Simulation summary

antimony grain-boundary diffusion along the CSL Σ5 (310)[001] symmetric tilt boundary in face-centred cubic rhodium by RPBE (remark: the same calculation in r2SCAN missed its lab check) → excess energy of Sb on a substitutional site over the most favorable Sb configuration there 0.00 eV, excess energy of the Sb_Rh–V_Rh defect complex over the most favorable Sb state there 0.71 eV, Sb interstitial(cy) energy relative to the Sb ground-state configuration there 1.00 eV